DFT results

According to RPBE//rev-vdW-DF2, the reaction Ru(EtCp)2(g) + 1/2 [AlH(CH3)2]3(g) → RuAl(s) + 1/2 Al(CH3)3(g) + 2 cyclo[C(CHCH3)CHCHCHCH](g) + H2(g) + 3/2 CH4(g) (remark: this method missed its lab check, putting depositions too far uphill) has an electronic reaction energy of 0.20 eV, a reaction free energy with each gas at 1 bar (200 °C) of -2.49 eV, a reaction free energy with each gas at 1 bar (300 °C) of -3.00 eV and a reaction free energy with each gas at 1 bar (400 °C) of -3.50 eV.
At the r²SCAN+rVV10//rev-vdW-DF2 level, the overall ALD reaction RuO₄(g) + 4 CH₃CH(CH₃)OH(g) → Ru(s) + 4 CH₃C(CH₃)O(g) + 4 H₂O(g) (remark: this method missed its lab check, putting depositions too far uphill) shows an electronic reaction energy of -3.76 eV, a reaction free energy with each gas at 1 bar (200 °C) of -6.57 eV, a reaction free energy with each gas at 1 bar (300 °C) of -7.10 eV and a reaction free energy with each gas at 1 bar (400 °C) of -7.63 eV.
At the rev-vdW-DF2 level, the reaction 2 MoOF4(g) + 3/2 N2H4(g) → Mo(s) + MoO2F2(g) + 3/2 N2(g) + 6 HF(g) (remark: this method missed its lab check, putting depositions too far uphill) shows an electronic reaction energy of 1.76 eV, a reaction free energy with each gas at 1 bar (200 °C) of -1.91 eV, a reaction free energy with each gas at 1 bar (300 °C) of -2.59 eV and a reaction free energy with each gas at 1 bar (400 °C) of -3.29 eV.
At the RPBE//rev-vdW-DF2 level, the reaction Ni(CH2CHCH2)Cp(g) + 2 SiH3N(CH3)2(g) → NiSi2(s) + CpH(g) + CH3CHCH2(g) + 2 HN(CH3)2(g) + H2(g) (remark: this method missed its lab check, putting depositions too far uphill) shows an electronic reaction energy of -1.93 eV, a reaction free energy with each gas at 1 bar (200 °C) of -2.92 eV, a reaction free energy with each gas at 1 bar (300 °C) of -3.16 eV and a reaction free energy with each gas at 1 bar (400 °C) of -3.41 eV.